r²SCAN+D4 run on (S2Cl3)2(SO4) (No. 5) finished: calculated direct band gap = 2.36 eV
DFT-r2SCAN run on Fe3Co4As (Im-3m) finished: formation energy = -0.1 eV atom⁻¹
DFT-r2SCAN run on CsRh3Pb3 (No. 166) finished: crystallographic density Dx = 8.36 g/cm³, energy above the convex hull of competing phases = 332 meV atom⁻¹, E_coh = 3.50 eV atom⁻¹, total density of states (TDOS) at EF = 0.98 per eV per atom
DFT-r2SCAN run on Y2Co3Zn14 (R-3m) finished: formation energy = -0.2 eV atom⁻¹
DFT-HSE06 run on Ta3O4 (No. 2) finished: calculated direct band gap = 2.12 eV
DFT-r2SCAN run on ScCo2Al (No. 225) finished: atomic volume = 13 Å³ per atom
DFT-r2SCAN run on EuSb2O4I (No. 123) finished: crystallographic density Dx = 6.78 g/cm³, E_coh = 4.32 eV atom⁻¹, total density of states (TDOS) at EF = 0.42 per eV per atom
r²SCAN+rVV10 run on LiCaSb (F-43m) finished: formation energy = -1.0 eV atom⁻¹
DFT-PBE run on Ni3Al7 (Im-3m) finished: atomic volume = 15 Å³ per atom
r²SCAN+rVV10 run on NH4FeF3 (No. 115) finished: atomic volume = 8 Å³ per atom
DFT-HSE06 run on CaMg2Sb2 (No. 164) finished: calculated direct band gap = 2.00 eV, crystallographic density Dx = 3.87 g/cm³ [experimental value: density 3.95 g/cm³ (Al2CaSi2 type, direct density measurement)]
r²SCAN+rVV10 run on TaI4 (No. 36) finished: crystallographic density Dx = 6.34 g/cm³, energy above the convex hull of competing phases = 8 meV atom⁻¹, E_coh = 3.36 eV atom⁻¹